Computed values

SnF4 (tin fluoride) (I4/mmm); GW (G₀W₀@PBE); calculated band gap: 6.72 eV